{"formula": "(110) strontium carbonate surface", "sg": "#40", "case": "5.4 Å thin film", "xc": "HISS", "ionization potential [eV]": 7.67}